First-principles data

With HISS, we obtain for interstitial oxygen near the interfaces of SiO<sub>2</sub> on the polar basal faces of 4H-SiC (2.0 Å into the amorphous SiO2 from interface 2, the C face, (000-1), of 4H-SiC against SiO2, bonded to 1 O + 1 Si at charge 0, bonded to 2 Si at charge -2) (remark: one site in one model; its rebonding leaves an atom further out short of a bond; its depth differs with its charge; the same calculation in HSE06 missed its lab check) a defect level (0/-1) above E<sub>V</sub> of 4H-SiC of 1.32 eV.